{"formula": "Lu2AsSb", "sg": "R-3m", "xc": "GAM", "heat of formation [eV per atom]": -0.58}
{"formula": "Co2Ni3Pt5Cu6", "sg": "P1", "case": "P1 order with 59% unlike pairs", "xc": "SevenNet-0 (machine-learned potential)", "heat of formation [eV per atom]": -0.04}